Al5Pt (#164)
functional: PBEsol
ρλ along the c-axis: 7.732 10⁻¹⁶ Ω m²

NiIrGe (#129)
functional: r²SCAN
ρλ along the c-axis: 8.856 10⁻¹⁶ Ω m²

Mg5In (P-62m)
functional: r²SCAN
ρλ along the c-axis: 9.973 10⁻¹⁶ Ω m²

Pt2Ir3La (#191), cell parameters taken from LaIr3Ni2
functional: PBEsol
ρλ along the c-axis: 9.449 10⁻¹⁶ Ω m²

Zr3C2 (#166)
functional: PBEsol
ρλ along the c-axis: 43.72 10⁻¹⁶ Ω m²

MgIr3V2 (#123), cell parameters taken from V2Ir3Al
functional: r²SCAN
ρλ along the c-axis: 11.07 10⁻¹⁶ Ω m²

Au3Pd (#139)
functional: PBEsol
ρλ along the c-axis: 9.675 10⁻¹⁶ Ω m²
structural energy difference relative to the Pmm2 form: -35.94 meV/atom

TaMo2 (P4/mmm)
functional: r²SCAN
ρλ along the c-axis: 8.943 10⁻¹⁶ Ω m²